Simulation summary

Within PBEsol ΔSCF on r2SCAN+rVV10 geometries, a surface Zn atom (bonded to 3 O, and to N of the adsorbate; 1.2 Å below the adsorbate-free surface's top heavy atom) beside the adsorbed product of the step O-H* + SnMe(NMe2)3 → O-SnMe(NMe2)2* + HNMe2 on hydroxylated wurtzite ZnO(0001), with 5.6 bridging OH per nm² (coverage 0.92 per nm²) (remark: its lab check passed, but had no case like this; the slab has an unscreened polarization field; the slab's own field lowers the top's lines by roughly 0.2 eV against the substrate's; the product may have lower forms) is found to have a core-level Zn 2p3/2 binding-energy shift (relative to the substrate's own line) of 0.01 eV.